Computed values

At the PBEsol level, SnZrPb2O6 (Cm) (biaxial ε∥ = +1.2%, (001) plane) shows an elastic strain energy of 2.787 meV per atom and a half-trace of the in-plane stress tensor (compression negative) of 2.809 GPa.
At the PET-OMat-S (machine-learned potential) level, ZnNa2Br4 (Pnma) (biaxial ε∥ = -2.25%, (001) plane) shows an elastic strain energy of 2.195 meV per atom and a half-trace of the in-plane stress tensor (compression negative) of -0.514 GPa.
At the r2SCAN level, Al2YLaO6 (R32) (biaxial ε∥ = +1.5%, (10-10) plane) (remark: doubtful: the cells may differ in a second way, such as a distortion that only some of them made, so their differences needn't come from the stated change) shows an elastic strain energy of 4.806 meV per atom and a half-trace of the in-plane stress tensor (compression negative) of 5.652 GPa.
At the PET-OMAD-S (machine-learned potential) level, ZrHf3O8 (P-4m2) (biaxial ε∥ = -1.2%, (001) plane) shows an elastic strain energy of 5.664 meV per atom and a half-trace of the in-plane stress tensor (compression negative) of -7.053 GPa.
According to SevenNet-0 (machine-learned potential), ZrSiO4 (F-43m) (biaxial ε∥ = -1%, (110) plane) has an elastic strain energy of 1.506 meV per atom and a half-trace of the in-plane stress tensor (compression negative) of -0.989 GPa.
According to SevenNet-l3i5+D3(BJ) (machine-learned potential), ZrAl6SrO12 (C2) (biaxial ε∥ = -3%, (100) plane) has an elastic strain energy of 14.14 meV per atom and a half-trace of the in-plane stress tensor (compression negative) of -6.398 GPa.
According to LDA, monoclinic AlGaO3 (C2/m) (+6.75% shear deformation between [001] and [010]) has an elastic strain energy of 8.326 meV per atom and a shear stress τ of 4.032 GPa.
According to SCAN, rhombohedral Al4C3 (R-3m) (biaxial ε∥ = +3%, (0001) plane) has an elastic strain energy of 26.38 meV per atom and a half-trace of the in-plane stress tensor (compression negative) of 11.85 GPa.